Pb2CdO2Cl2 (C2/m, No. 12) by r2SCAN+rVV10 => average phonon frequency of the Pb atoms 83 cm^-1, average phonon frequency of the Cd atoms 117 cm^-1, average phonon frequency of the O atoms 376 cm^-1, average phonon frequency of the Cl atoms 133 cm^-1
BiPdSbO6 (P312, No. 149) by DFT-r2SCAN => average phonon frequency of the Bi atoms 91 cm^-1, average phonon frequency of the Pd atoms 269 cm^-1, average phonon frequency of the Sb atoms 231 cm^-1, average phonon frequency of the O atoms 440 cm^-1
rubidium pentasulfide (P2_12_12_1, No. 19) by r2SCAN+rVV10 => average phonon frequency of the Rb atoms 74 cm^-1, average phonon frequency of the S atoms 217 cm^-1
NiZr2S4 (Cm, No. 8) by DFT-r2SCAN => average phonon frequency ⟨ω⟩ 226 cm^-1, equivalent Debye temperature for the first phonon frequency moment 434 K, width of the widest forbidden frequency range between phonon bands 7 cm^-1, zero-point energy 42.1 meV atom⁻¹, heat capacity per unit mass at constant volume and 298 K 0.423 J/(g K)
GaAl2Te3 (C2/m, No. 12) by r2SCAN+rVV10 => average phonon frequency of the Ga atoms 155 cm^-1, average phonon frequency of the Al atoms 274 cm^-1, average phonon frequency of the Te atoms 102 cm^-1
NaBiF6 (R-3) by DFT-r2SCAN => average phonon frequency of the Na atoms 195 cm^-1, average phonon frequency of the Bi atoms 149 cm^-1, average phonon frequency of the F atoms 280 cm^-1
Fe(H2PO4)2·2H2O (P2_1/c, No. 14) by r2SCAN+U+rVV10 => average phonon frequency of the Fe atoms 195 cm^-1, average phonon frequency of the H atoms 1643 cm^-1, average phonon frequency of the P atoms 633 cm^-1, average phonon frequency of the O atoms 490 cm^-1
Ca2Hf3S8 (C2/m, No. 12) by DFT-r2SCAN => average phonon frequency of the Ca atoms 168 cm^-1, average phonon frequency of the Hf atoms 111 cm^-1, average phonon frequency of the S atoms 243 cm^-1
Sr3CdIrO6 (R-3c, No. 167) by DFT-r2SCAN => average phonon frequency ⟨ω⟩ 271 cm^-1, equivalent Debye temperature for the first phonon frequency moment 520 K, width of the widest forbidden frequency range between phonon bands 25 cm^-1, zero-point energy 50.4 meV atom⁻¹, heat capacity per unit mass at constant volume and 298 K 0.350 J/(g K)
WMoSeS3 (P3m1, No. 156) by r2SCAN+rVV10 => average phonon frequency of the W atoms 173 cm^-1, average phonon frequency of the Mo atoms 244 cm^-1, average phonon frequency of the Se atoms 198 cm^-1, average phonon frequency of the S atoms 328 cm^-1
lithium manganese hydroxysulfate (P2_1/c, No. 14) by r2SCAN+U => average phonon frequency of the Li atoms 379 cm^-1, average phonon frequency of the Mn atoms 182 cm^-1, average phonon frequency of the H atoms 1708 cm^-1, average phonon frequency of the S atoms 683 cm^-1, average phonon frequency of the O atoms 489 cm^-1
γ-Ba4Ta2O9 (P6_3/m, No. 176) by DFT-r2SCAN => average phonon frequency of the Ba atoms 99 cm^-1, average phonon frequency of the Ta atoms 177 cm^-1, average phonon frequency of the O atoms 386 cm^-1
lanthanum indate (P2_1/m, No. 11) by DFT-r2SCAN => average phonon frequency of the La atoms 133 cm^-1, average phonon frequency of the In atoms 177 cm^-1, average phonon frequency of the O atoms 375 cm^-1
YB (Cmcm, No. 63) by r2SCAN+rVV10 => average phonon frequency of the Y atoms 143 cm^-1, average phonon frequency of the B atoms 530 cm^-1
NaTlAc2Te4 (P2/m, No. 10) by r2SCAN+rVV10 => average phonon frequency of the Na atoms 97 cm^-1, average phonon frequency of the Tl atoms 47 cm^-1, average phonon frequency of the Ac atoms 76 cm^-1, average phonon frequency of the Te atoms 86 cm^-1
LiCrSnS4 (Imma, No. 74) by DFT-r2SCAN => average phonon frequency of the Li atoms 340 cm^-1, average phonon frequency of the Cr atoms 232 cm^-1, average phonon frequency of the Sn atoms 138 cm^-1, average phonon frequency of the S atoms 255 cm^-1
Na6MnCl8 (Fm-3m) by r2SCAN+U => average phonon frequency of the Na atoms 156 cm^-1, average phonon frequency of the Mn atoms 147 cm^-1, average phonon frequency of the Cl atoms 148 cm^-1
Ba2InGaS5 (Cmc2_1, No. 36) by r2SCAN+rVV10 => average phonon frequency of the Ba atoms 91 cm^-1, average phonon frequency of the In atoms 112 cm^-1, average phonon frequency of the Ga atoms 172 cm^-1, average phonon frequency of the S atoms 221 cm^-1
scheelite-type LiBiF4 by DFT-r2SCAN => average phonon frequency of the Li atoms 394 cm^-1, average phonon frequency of the Bi atoms 106 cm^-1, average phonon frequency of the F atoms 242 cm^-1
Nd3AgSiSe7 (P6_3, No. 173) by r2SCAN+rVV10 => average phonon frequency of the Ag atoms 106 cm^-1, average phonon frequency of the Nd atoms 102 cm^-1, average phonon frequency of the Si atoms 366 cm^-1, average phonon frequency of the Se atoms 146 cm^-1
Ta2FeB2 (P4/mbm, No. 127) by DFT-r2SCAN => average phonon frequency of the Ta atoms 166 cm^-1, average phonon frequency of the Fe atoms 238 cm^-1, average phonon frequency of the B atoms 576 cm^-1
LiBa3IrO6 (C2/c, No. 15) by DFT-r2SCAN => average phonon frequency of the Li atoms 257 cm^-1, average phonon frequency of the Ba atoms 110 cm^-1, average phonon frequency of the Ir atoms 187 cm^-1, average phonon frequency of the O atoms 366 cm^-1
AgInSiS4 (I-4, No. 82) by DFT-r2SCAN => average phonon frequency of the Ag atoms 70 cm^-1, average phonon frequency of the In atoms 122 cm^-1, average phonon frequency of the Si atoms 388 cm^-1, average phonon frequency of the S atoms 255 cm^-1
HfZrSi2O8 (I-4m2, No. 119) by DFT-r2SCAN => average phonon frequency of the Hf atoms 166 cm^-1, average phonon frequency of the Zr atoms 242 cm^-1, average phonon frequency of the Si atoms 602 cm^-1, average phonon frequency of the O atoms 512 cm^-1